Calculated properties

amorphous SiO2 with 4.1 Si-CH3 per nm², C atom (in a molecule with no bond to the surface; bonded to 3 F and C) of intact adsorbed CF3COOH, coverage 0.69 per nm² by r2SCAN ΔSCF on r2SCAN+rVV10 geometries (remark: not checked against measurements; one small patch, and a learned potential made the glass) -> core-level C 1s binding-energy shift (relative to C bonded to 3 F and C in gaseous CF3COOH) -1.32 eV, initial-state part of the C 1s shift (relative to C bonded to 3 F and C in gaseous CF3COOH) -0.39 eV, final-state (screening) part of the C 1s shift (relative to C bonded to 3 F and C in gaseous CF3COOH) -0.93 eV